Relaxed structures from a DFT study of interstitial H at the Ga core of the Frank partial of vacancy type in GaAs (F-43m)

They can include metastable forms and reference structures, such as a clean host or a free molecule. Learned potentials proposed many of the starting structures, and made any amorphous part.

The defect in the dipole's cell (As308Ga308H, net moment 1 μB), relaxed in r2SCAN:
617
Lattice="21.3215 -21.2769 -1.8854 20.0624 21.2769 1.9412 0 0 16.0337" pbc="T T T"
Ga 26.283 -11.048 0.03
As 26.281 -8.59 0.035
Ga 28.527 -7.63 0.014
As 33.069 -7.505 0.033
Ga 7.861 -6.632 0.043
As 28.493 -5.22 0.03
Ga 24.012 -4.541 0.042
As 7.912 -4.164 0.032
Ga 30.547 -3.92 0.041
Ga 10.276 -3.61 -0.032
Ga 3.348 -2.955 0.03
Ga 37.622 -2.866 0.048
As 24.116 -2.107 0.039
Ga 29.584 -1.707 -0.012
Ga 26.381 -1.222 0.03
As 3.492 -0.471 0.041
As 37.706 -0.355 0.048
As 19.107 -18.339 0.092
Ga 21.492 -17.578 0.095
As 21.58 -15.115 0.073
Ga 23.937 -14.34 0.06
Ga 16.946 -14.084 0.08
As 23.964 -11.877 0.05
As 17.001 -11.621 0.071
Ga 19.348 -10.94 0.065
Ga 12.426 -10.388 0.079
As 19.38 -8.492 0.063
As 12.444 -7.935 0.09
Ga 21.702 -7.75 0.053
Ga 14.814 -7.381 0.059
Ga 35.283 -6.328 0.071
As 21.712 -5.306 0.053
As 14.849 -4.952 0.061
Ga 17.196 -4.325 0.067
As 35.29 -3.821 0.065
As 17.254 -1.908 0.089
Ga 19.569 -1.173 0.068
Ga 12.706 -0.594 0.094
Ga 35.408 0.627 0.11
Ga 14.962 2.11 0.217
As 12.607 1.736 0.872
Ga 9.473 7.551 1.788
As 7.356 6.175 1.939
As 14.095 7.64 1.925
As 9.53 10.005 1.875
Ga 11.691 11.295 1.921
Ga 27.457 -14.296 2.035
As 27.47 -11.795 2.04
Ga 29.685 -10.638 2.013
As 29.757 -8.175 2.031
Ga 25.147 -7.769 2.042
Ga 31.894 -6.812 2.034
As 25.147 -5.317 2.045
Ga 27.404 -4.389 2.032
As 31.89 -4.297 2.039
As 4.5 -3.832 2.032
Ga 6.89 -3.162 2.033
Ga 34.059 -2.963 2.031
As 27.751 -1.96 2.023
Ga 23.006 -1.248 2.048
As 7.17 -0.65 2.022
As 34.073 -0.3 2.029
Ga 4.809 0.317 2.021
Ga 38.952 0.454 2.049
Ga 31.883 1.008 2.026
As 22.997 1.179 2.045
Ga 25.303 1.956 2.035
As 4.965 2.817 2.01
As 32.158 3.497 2.017
Ga 7.374 3.602 2.018
Ga 34.538 4.077 2.044
As 25.303 4.363 2.024
As 18.543 4.518 2.043
Ga 27.645 4.936 2.022
Ga 20.829 5.302 2.026
As 34.647 6.554 2.021
As 27.723 7.37 2.006
As 20.846 7.741 1.993
Ga 30.097 7.889 2.017
Ga 23.159 8.481 1.997
Ga 16.34 8.568 1.963
As 30.119 10.342 2.003
As 23.185 10.925 1.982
As 16.309 11.008 1.952
Ga 25.524 11.61 1.989
Ga 18.61 11.859 1.965
As 25.559 14.057 1.978
As 18.633 14.316 1.955
Ga 20.972 15.103 1.965
As 21.039 17.564 1.958
As 22.678 -18.407 2.103
Ga 17.934 -17.486 2.094
As 25.115 -15.149 2.067
As 18.059 -15.006 2.081
Ga 20.421 -14.274 2.078
As 20.476 -11.811 2.068
As 13.543 -11.316 2.074
Ga 22.813 -11.044 2.057
Ga 15.897 -10.705 2.075
As 22.838 -8.587 2.055
As 15.922 -8.256 2.075
As 8.955 -7.554 2.056
Ga 18.27 -7.617 2.068
Ga 11.304 -6.951 2.063
As 18.298 -5.182 2.071
As 11.323 -4.469 2.069
Ga 20.612 -4.452 2.06
Ga 13.733 -4.11 2.066
As 20.699 -2.016 2.061
As 13.712 -1.717 2.074
Ga 16.091 -1.077 2.081
As 16.264 1.313 2.093
Ga 18.53 2.09 2.062
Ga 13.998 5.248 2.127
As 11.574 4.732 2.535
As 12.751 1.495 3.386
As 10.85 6.866 3.664
Ga 12.9 8.255 3.911
As 12.896 10.683 3.931
As 17.494 17.594 3.946
As 19.967 20.875 3.949
Ga 26.273 -11.043 4.045
As 26.281 -8.583 4.047
As 12.444 -7.921 4.044
Ga 28.514 -7.588 4.027
As 33.074 -7.484 4.042
As 28.501 -5.189 4.037
Ga 30.558 -3.887 4.04
As 35.277 -3.745 4.047
Ga 3.348 -2.958 4.028
Ga 29.559 -1.698 4.012
Ga 26.387 -1.235 4.039
As 3.498 -0.475 4.001
Ga 1.159 0.397 3.996
As 30.542 0.505 4.035
Ga 35.356 0.517 4.034
As 26.407 1.148 4.045
Ga 21.868 2.018 4.049
Ga 15.048 2.104 4.028
As 8.554 2.611 4.045
As 35.614 3.055 4.033
Ga 3.747 3.65 3.996
As 28.737 4.123 4.043
As 21.919 4.452 4.037
Ga 31.124 4.49 4.037
Ga 24.224 5.194 4.044
Ga 17.436 5.338 4.046
As 31.208 6.95 4.019
Ga 33.568 7.505 4.026
As 24.272 7.624 4.001
As 17.442 7.769 3.988
Ga 26.609 8.283 3.988
Ga 19.736 8.582 3.998
As 26.639 10.717 3.987
As 19.748 11.031 3.975
Ga 29.011 11.265 4.003
Ga 15.137 11.737 3.963
Ga 22.072 11.797 3.983
As 15.157 14.208 3.961
As 22.116 14.254 3.972
Ga 24.469 14.972 3.983
Ga 17.463 15.121 3.958
Ga 19.864 18.397 3.957
As 19.103 -18.341 4.102
Ga 21.491 -17.582 4.106
As 21.578 -15.118 4.085
Ga 23.934 -14.342 4.074
Ga 16.94 -14.099 4.082
As 23.959 -11.877 4.063
As 16.998 -11.634 4.075
Ga 19.345 -10.946 4.072
Ga 12.43 -10.372 4.059
As 19.379 -8.496 4.07
Ga 21.702 -7.754 4.06
Ga 14.811 -7.361 4.084
Ga 7.853 -6.626 4.059
Ga 35.274 -6.278 4.057
As 21.712 -5.309 4.062
As 14.839 -4.926 4.093
Ga 24.013 -4.544 4.051
Ga 17.191 -4.322 4.076
As 7.897 -4.155 4.063
Ga 37.633 -2.852 4.062
As 24.118 -2.111 4.052
As 17.254 -1.905 4.066
Ga 19.569 -1.167 4.056
Ga 12.712 -0.788 4.135
As 37.707 -0.352 4.052
Ga 8.245 0.112 4.147
As 19.57 1.261 4.091
As 15.175 4.496 4.088
Ga 10.266 -3.635 4.176
Ga 11.03 3.083 4.251
As 10.353 -1.218 4.815
Ga 28.62 1.831 4.799
Ga 9.558 7.317 5.786
As 9.596 9.865 5.832
As 7.346 6.142 5.901
As 13.999 7.505 5.943
Ga 11.687 11.295 5.926
Ga 27.492 -14.314 6.047
As 27.487 -11.808 6.036
Ga 29.715 -10.676 5.957
As 29.773 -8.197 6.003
Ga 31.892 -6.796 6.038
Ga 27.415 -4.379 6.046
As 31.891 -4.282 6.046
As 4.465 -3.847 6.042
As 27.761 -1.952 6.045
As 34.127 -0.338 6.048
Ga 4.663 0.339 6.03
Ga 31.938 0.877 6.039
Ga 25.232 1.91 6.039
As 4.95 2.82 5.999
As 32.153 3.42 6.029
Ga 7.374 3.597 6.017
Ga 34.524 4.031 6.034
As 25.346 4.341 6.028
Ga 27.673 5.067 6.025
Ga 20.812 5.29 6.042
As 34.644 6.521 6.026
As 27.708 7.465 6.012
As 20.86 7.732 5.998
Ga 30.102 7.895 6.015
Ga 16.254 8.496 5.985
Ga 23.169 8.483 6.003
As 30.128 10.348 6.007
As 23.187 10.924 5.989
As 16.289 10.957 5.97
Ga 25.529 11.591 5.996
Ga 18.592 11.837 5.977
As 25.558 14.044 5.99
As 18.625 14.302 5.965
Ga 20.966 15.095 5.973
As 21.037 17.558 5.962
As 22.69 -18.405 6.113
Ga 17.932 -17.484 6.102
As 25.134 -15.149 6.075
As 18.057 -15.004 6.089
Ga 20.418 -14.272 6.086
As 20.475 -11.809 6.077
As 13.532 -11.295 6.074
Ga 22.81 -11.041 6.067
Ga 15.895 -10.718 6.077
As 22.84 -8.583 6.064
As 15.923 -8.275 6.075
Ga 25.148 -7.762 6.051
As 8.969 -7.561 6.059
Ga 18.267 -7.622 6.074
Ga 11.354 -7.081 6.077
As 25.155 -5.311 6.054
As 18.292 -5.189 6.076
As 11.409 -4.655 6.084
Ga 20.605 -4.457 6.065
Ga 13.745 -4.007 6.101
Ga 6.832 -3.163 6.064
Ga 34.07 -2.959 6.055
As 20.672 -2.025 6.067
As 13.86 -1.565 6.142
Ga 22.986 -1.259 6.055
Ga 16.211 -1.036 6.087
As 6.922 -0.635 6.084
Ga 38.956 0.454 6.059
As 22.952 1.168 6.051
As 16.065 1.364 6.134
Ga 18.397 2.103 6.079
As 18.514 4.528 6.069
Ga 13.901 5.059 6.076
As 12.109 3.418 6.386
As 10.383 -1.181 7.342
Ga 28.62 1.833 7.273
As 10.705 6.852 7.842
Ga 12.833 8.186 7.936
As 12.876 10.648 7.935
Ga 26.287 -11.043 8.044
As 26.29 -8.585 8.048
Ga 28.538 -7.621 8.023
As 33.069 -7.471 8.049
As 28.514 -5.211 8.039
As 7.912 -4.164 8.048
Ga 10.276 -3.61 7.985
Ga 3.347 -2.955 8.047
Ga 26.384 -1.229 8.044
Ga 8.332 0.209 7.963
Ga 1.158 0.399 8.034
As 30.541 0.505 8.041
As 26.409 1.153 8.035
As 8.583 2.819 8.045
As 35.614 3.053 8.037
Ga 3.767 3.652 8.004
As 28.737 4.129 8.012
As 21.927 4.449 8.04
Ga 31.124 4.491 8.018
Ga 24.229 5.193 8.013
As 31.207 6.952 8.016
Ga 33.564 7.519 8.016
As 24.27 7.623 8.012
As 17.456 7.762 7.982
Ga 26.607 8.28 8.032
Ga 19.745 8.579 7.992
As 26.635 10.713 8.011
As 19.751 11.027 7.981
Ga 29.005 11.262 8.007
Ga 15.111 11.743 7.957
Ga 22.073 11.792 7.99
As 15.14 14.232 7.952
As 22.109 14.247 7.981
Ga 24.457 14.961 7.987
Ga 17.459 15.123 7.964
As 17.499 17.597 7.956
Ga 19.872 18.401 7.965
As 19.99 20.88 7.956
As 19.108 -18.338 8.106
Ga 21.493 -17.577 8.108
As 21.582 -15.113 8.088
Ga 23.939 -14.337 8.075
Ga 16.946 -14.084 8.09
As 23.968 -11.874 8.066
As 17.001 -11.621 8.085
Ga 19.347 -10.94 8.08
Ga 12.426 -10.388 8.093
As 19.379 -8.492 8.078
As 12.444 -7.935 8.106
Ga 21.701 -7.75 8.067
Ga 14.813 -7.381 8.075
Ga 7.861 -6.632 8.06
Ga 35.272 -6.276 8.069
As 21.71 -5.306 8.068
As 14.849 -4.952 8.077
Ga 24.01 -4.541 8.055
Ga 17.195 -4.325 8.083
Ga 30.56 -3.89 8.052
As 35.277 -3.743 8.07
Ga 37.634 -2.853 8.073
As 24.116 -2.108 8.056
As 17.254 -1.909 8.105
Ga 29.561 -1.699 8.057
Ga 19.57 -1.174 8.084
Ga 12.707 -0.595 8.111
As 3.493 -0.471 8.059
As 37.708 -0.353 8.066
Ga 35.356 0.515 8.062
As 19.576 1.256 8.053
Ga 21.872 2.015 8.055
As 15.119 4.508 8.117
Ga 17.395 5.335 8.079
Ga 14.964 2.107 8.234
Ga 10.731 4.347 8.157
As 12.608 1.735 8.887
Ga 9.473 7.559 9.802
As 14.098 7.637 9.937
As 9.532 10.017 9.891
Ga 11.687 11.317 9.928
Ga 29.685 -10.638 10.031
As 29.757 -8.175 10.045
Ga 27.406 -4.388 10.037
As 4.501 -3.832 10.049
As 7.17 -0.65 10.039
Ga 4.809 0.318 10.037
Ga 31.883 1.009 10.049
Ga 25.303 1.956 10.046
As 4.966 2.819 10.027
As 32.158 3.497 10.041
Ga 7.374 3.605 10.034
Ga 34.538 4.077 10.018
As 25.303 4.363 10.038
Ga 27.645 4.936 10.034
Ga 20.83 5.301 10.042
As 7.357 6.18 9.954
As 34.647 6.554 10.02
As 27.723 7.37 10.019
As 20.848 7.74 10.01
Ga 30.097 7.889 10.014
Ga 23.16 8.481 10.013
Ga 16.343 8.565 9.975
As 30.119 10.342 10.011
As 23.187 10.925 9.999
As 16.314 11.004 9.959
Ga 25.525 11.61 10.005
Ga 18.613 11.86 9.98
As 25.559 14.057 9.995
As 18.635 14.318 9.971
Ga 20.973 15.103 9.982
As 21.039 17.563 9.976
As 22.676 -18.405 10.119
Ga 17.959 -17.451 10.103
As 25.115 -15.149 10.083
As 18.072 -14.981 10.096
Ga 20.431 -14.261 10.093
Ga 27.457 -14.295 10.051
As 20.482 -11.801 10.083
As 27.47 -11.794 10.055
As 13.546 -11.315 10.087
Ga 22.817 -11.039 10.072
Ga 15.9 -10.701 10.089
As 22.84 -8.582 10.068
As 15.923 -8.254 10.09
Ga 25.149 -7.766 10.053
As 8.956 -7.556 10.071
Ga 18.271 -7.615 10.083
Ga 11.305 -6.952 10.08
Ga 31.894 -6.812 10.062
As 25.148 -5.315 10.055
As 18.298 -5.18 10.088
As 11.323 -4.471 10.086
Ga 20.613 -4.451 10.076
As 31.89 -4.297 10.057
Ga 13.733 -4.111 10.083
Ga 6.89 -3.162 10.05
Ga 34.059 -2.962 10.081
As 20.699 -2.016 10.078
As 27.753 -1.959 10.053
As 13.712 -1.718 10.091
Ga 23.006 -1.248 10.064
Ga 16.091 -1.079 10.098
As 34.073 -0.299 10.067
Ga 38.952 0.454 10.069
As 22.997 1.179 10.061
As 16.265 1.311 10.11
Ga 18.531 2.088 10.079
As 18.545 4.516 10.061
Ga 13.998 5.245 10.141
As 11.573 4.734 10.548
As 12.751 1.495 11.403
As 10.85 6.867 11.676
Ga 12.9 8.256 11.917
As 12.895 10.684 11.933
As 15.156 14.209 11.945
Ga 28.504 -7.595 12.036
As 28.481 -5.196 12.047
Ga 3.348 -2.959 12.045
As 3.498 -0.475 12.017
Ga 1.159 0.398 12.013
Ga 35.408 0.631 11.985
Ga 15.048 2.104 12.045
As 35.638 3.133 12.02
Ga 3.746 3.651 12.012
Ga 31.11 4.535 12.036
As 31.205 6.98 12.025
Ga 33.574 7.505 12.034
As 24.273 7.625 12.018
As 17.442 7.769 12.002
Ga 26.61 8.284 12.003
Ga 19.736 8.582 12.014
As 26.639 10.717 12.003
As 19.748 11.031 11.992
Ga 29.012 11.263 12.016
Ga 15.136 11.738 11.959
Ga 22.073 11.797 12
As 22.116 14.254 11.99
Ga 24.469 14.971 12
Ga 17.462 15.122 11.972
As 17.493 17.595 11.969
Ga 19.863 18.397 11.975
As 19.968 20.876 11.965
As 19.101 -18.329 12.118
Ga 21.49 -17.58 12.123
As 21.579 -15.115 12.101
Ga 23.935 -14.343 12.091
Ga 16.948 -14.084 12.099
As 23.958 -11.878 12.079
As 17.003 -11.622 12.091
Ga 26.271 -11.047 12.06
Ga 19.35 -10.939 12.089
Ga 12.434 -10.375 12.076
As 26.273 -8.587 12.06
As 19.382 -8.491 12.086
As 12.447 -7.923 12.061
Ga 21.706 -7.75 12.076
As 33.072 -7.517 12.058
Ga 14.813 -7.361 12.101
Ga 7.854 -6.628 12.076
Ga 35.283 -6.328 12.056
As 21.716 -5.306 12.077
As 14.84 -4.926 12.111
Ga 24.017 -4.543 12.064
Ga 17.192 -4.322 12.093
As 7.897 -4.157 12.079
Ga 30.546 -3.917 12.052
As 35.288 -3.818 12.054
Ga 37.62 -2.864 12.087
As 24.118 -2.109 12.07
As 17.255 -1.905 12.084
Ga 29.583 -1.704 12.082
Ga 19.569 -1.168 12.073
Ga 26.384 -1.227 12.053
As 37.705 -0.352 12.069
As 30.543 0.516 12.059
As 26.402 1.154 12.062
As 19.57 1.261 12.109
Ga 21.868 2.018 12.065
As 8.554 2.612 12.061
As 28.733 4.129 12.057
As 15.175 4.496 12.103
As 21.919 4.452 12.054
Ga 24.224 5.194 12.059
Ga 17.437 5.338 12.062
Ga 10.266 -3.635 12.193
Ga 12.712 -0.788 12.151
Ga 8.245 0.112 12.164
Ga 11.03 3.085 12.266
As 10.353 -1.218 12.832
Ga 28.613 1.837 12.814
Ga 9.559 7.31 13.801
As 9.595 9.853 13.847
As 7.344 6.139 13.917
Ga 11.69 11.274 13.934
Ga 29.698 -10.716 13.973
As 29.725 -8.255 14.019
Ga 4.662 0.338 14.047
As 4.949 2.819 14.016
As 32.135 3.533 14.046
Ga 7.373 3.595 14.033
As 25.345 4.344 14.045
Ga 27.671 5.072 14.042
As 34.652 6.54 14.043
As 13.996 7.508 13.954
As 27.708 7.469 14.029
As 20.859 7.733 14.015
Ga 30.1 7.906 14.032
Ga 16.252 8.5 13.996
Ga 23.169 8.483 14.02
As 30.129 10.356 14.024
As 23.187 10.924 14.006
As 16.284 10.961 13.976
Ga 25.53 11.59 14.013
Ga 18.589 11.836 13.991
As 25.558 14.043 14.007
As 18.623 14.301 13.98
Ga 20.964 15.095 13.989
As 21.037 17.558 13.979
As 22.686 -18.406 14.131
Ga 17.956 -17.45 14.126
As 25.129 -15.155 14.092
As 18.068 -14.979 14.107
Ga 20.427 -14.26 14.103
Ga 27.485 -14.327 14.065
As 20.48 -11.8 14.094
As 27.472 -11.827 14.053
As 13.536 -11.294 14.095
Ga 22.814 -11.037 14.084
Ga 15.898 -10.715 14.096
As 22.84 -8.58 14.081
As 15.925 -8.273 14.093
Ga 25.148 -7.762 14.068
As 8.969 -7.562 14.078
Ga 18.27 -7.62 14.092
Ga 11.355 -7.082 14.094
Ga 31.835 -6.924 14.056
As 25.151 -5.312 14.07
As 18.295 -5.188 14.094
As 11.409 -4.656 14.1
Ga 20.608 -4.457 14.082
As 31.799 -4.471 14.063
Ga 27.409 -4.384 14.063
Ga 13.746 -4.006 14.118
As 4.464 -3.847 14.058
Ga 33.981 -3.324 14.076
Ga 6.832 -3.164 14.081
As 20.672 -2.024 14.085
As 27.752 -1.953 14.062
H 33.803 -1.594 14.073
Ga 22.985 -1.258 14.072
Ga 16.211 -1.035 14.104
As 6.921 -0.635 14.1
As 34.177 0.138 14.064
Ga 38.954 0.462 14.075
Ga 31.893 1.045 14.055
As 22.95 1.168 14.068
Ga 25.227 1.915 14.056
Ga 18.396 2.105 14.097
Ga 34.534 4.053 14.051
As 18.514 4.53 14.086
Ga 13.902 5.062 14.09
Ga 20.812 5.291 14.059
As 13.86 -1.564 14.159
As 16.064 1.366 14.151
As 12.11 3.42 14.4
Ga 28.613 1.839 15.292
As 10.383 -1.182 15.358
As 10.704 6.847 15.86
Ga 8.332 0.208 15.98
As 30.542 0.515 16.05
Ga 3.763 3.647 16.021
As 28.732 4.135 16.031
Ga 24.229 5.193 16.033
As 31.205 6.981 16.044
Ga 33.57 7.52 16.042
As 24.27 7.624 16.03
As 17.45 7.769 15.998
Ga 12.833 8.18 15.953
Ga 19.742 8.58 16.009
As 12.875 10.639 15.952
As 26.636 10.713 16.03
As 19.747 11.027 15.997
Ga 29.006 11.261 16.028
Ga 15.112 11.731 15.974
Ga 22.071 11.792 16.007
As 15.142 14.213 15.969
As 22.107 14.247 15.997
Ga 24.455 14.961 16.004
Ga 17.456 15.116 15.98
As 17.5 17.594 15.972
Ga 19.873 18.403 15.981
As 19.987 20.882 15.972
Ga 1.156 0.398 16.051
As 26.403 1.158 16.052
As 19.575 1.257 16.07
Ga 21.871 2.016 16.074
As 8.583 2.818 16.062
As 35.638 3.129 16.083
As 21.926 4.45 16.057
As 15.117 4.512 16.134
Ga 31.111 4.536 16.053
Ga 17.392 5.341 16.096
Ga 26.608 8.281 16.051
Ga 10.732 4.343 16.176
